DFT results

An O atom (neighbours Ga at 1.89 Å (which has 4 O), Zn at 1.97 Å (5 O), Zn at 2.06 Å (4 O), In at 2.63 Å (6 O); 2.02 Å from the defect) at an O vacancy (charge +2; the missing O was bonded to 2 In and 2 Zn; nearest metals Zn at 2.0 Å, In at 2.4 Å, In at 2.4 Å, Zn at 3.0 Å and Ga at 3.4 Å) in amorphous multicomponent oxide with In, Ga and Zn cations in a mole ratio of 1:1:2 (1 eV broadening, energy scale calibrated to ZnO's measured peak) was studied in r2SCAN with half a core hole (remark: not checked against measurements; a learned potential made the glass; includes a lasting rearrangement of the glass), where its σ<sub>abs</sub> at the only O K-edge peak equals 1.15 Mb.
Within r2SCAN-D4//ωB97X-D3(BJ), PtOF<sub>2</sub> → PtOF + F (gas phase) (remark: not checked against measurements; a ground state's spin is unsure) is found to have a bond dissociation energy (BDE) at 0 K of 3.06 eV.
the dissociation of CH<sub>3</sub>NCH<sub>2</sub>* into CH<sub>3</sub>NCH* and H* on the Si-terminated TiSi(210) surface (lattice parameters b < c < a) was studied in RPBE//rev-vdW-DF2, where its activation energy from the adsorbed reactant equals 0.79 eV and its E<sub>TS</sub> relative to the gas-phase reactant equals 0.14 eV.
Within r2SCAN with HSE06 band edges, Na on Ce's site in ceria (CeO2) [Fm-3m] (with the pure elements as reservoirs) (remark: not checked against measurements) is found to have an energy of defect formation with the Fermi level at the gap centre of 9.77 eV and a ground-state defect charge for E<sub>F</sub> − E<sub>V</sub> = E<sub>g</sub>/2 of -3 e.
The Cu-S pair (Cu on Al's site and S off-centre on a vacant Al site) in Al [Fm-3m] (108-site supercell, 3.86 Å apart, on lattice sites 3.99 Å apart, sharing 2 host neighbours, S beside 3 Al) was studied in DFT-r2SCAN, where its relaxation volume change ΔV<sub>rel</sub> on pairing equals 0.2 Å³, its maximum displacement d<sub>max</sub> of the host atoms equals 0.17 Å, its Bader charge on Cu equals -0.83 e, its minimum Cu-Al distance equals 2.74 Å, its displacement of Cu from the ideal lattice site equals 0.06 Å and its Bader charge on S equals -1.81 e.
Within scalar-relativistic LDA, a free pair of neutral krypton and tellurium atoms (lowest electronic state found, relative to the separate atoms) (remark: not checked against measurements) is found to have an energy relative to the separated atoms at R = 0.3 Å of 10953.1 eV, an energy relative to the separated atoms at R = 0.35 Å of 7485.5 eV, an energy relative to the separated atoms at R = 0.4 Å of 5209.5 eV, an energy relative to the separated atoms at R = 0.45 Å of 3684.8 eV, an energy relative to the separated atoms at R = 0.5 Å of 2696.3 eV and an energy relative to the separated atoms at R = 0.6 Å of 1555.1 eV.
A vacancy of P next to interstitial H in zinc-blende GaP [F-43m] (in its lowest form at each charge) was studied in DFT-HSE06 (remark: not checked against measurements), where its relaxation volume at charge +2, Fermi level at the top of the valence band equals 10.9 Å³, its relaxation volume ΔV<sub>rel</sub> of the +2 charge state, Fermi energy at the conduction band edge equals 4.6 Å³, its dΔE_f/dε for (001) in-plane biaxial strain (positive in tension), q = +2, ε<sub>F</sub> = 0 at the VBM equals -68 meV/%, its strain derivative of the defect formation energy for uniaxial stress along [110] (tensile strain positive), charge state +2, E<sub>F</sub> at the VBM, minimum over defect orientations equals -39 meV/% and its maximum strain derivative of the defect formation energy over orientations, uniaxial tension along [110], charge state +2, Fermi level at the VBM equals -27 meV/%.
Within PBE0-D3(BJ), gaseous WF6(PH3) is found to have a molecular dipole moment of 0.58 D, a HOMO level of -7.92 eV, a calculated ε<sub>LUMO</sub> − ε<sub>HOMO</sub> of 3.41 eV, a zero-point energy (ZPE) of 102.6 kJ mol⁻¹, a S°_298 of 484 J/(mol K) and a harmonic frequency of the strongest IR band of 714 cm⁻¹.